First-principles data

Mn$_3$Sn (space group I4/mmm, No. 139), +1.2% (001) biaxial strain by PBE => magnetic moment 0.24 Bohr magnetons per atom
CuFCl (space group F-43m) by PBEsol => density of electronic states g(E) within roughly 0.2 eV on either side of the Fermi level 2.437 states/eV per atom, Fermi-surface average of v$_F$ 0.653 10⁵ m/s, maximum atom-resolved spin moment 0.000 μB